First-principles data

MoPd4Pt4 (space group I4/mmm) / r²SCAN / plasma energy ħω_p: 4.71 eV / Fermi velocity v_F (rms): 4.11 ×10⁵ m/s / resistivity–mean free path product (ρλ): 10.1 ×10⁻¹⁶ Ω m² / plasma frequency along the direction where it is lowest: 4.48 eV / maximum plasma frequency: 5.15 eV / best-axis ρλ: 8.22 ×10⁻¹⁶ Ω m²